First-principles data

Li8Ba4Fe4Al4As11P (Cmm2); r²SCAN; net magnetization 0.00 μB/atom
Ti5NiN (P4/nmm); r²SCAN (remark: the magnetic order is undecided); net magnetization 0.00 μB/atom